Crystal, Symmetry, Method, Volume [Å³/atom]
manganese aluminum, Pm-3m, vdW-DF-cx, 12.4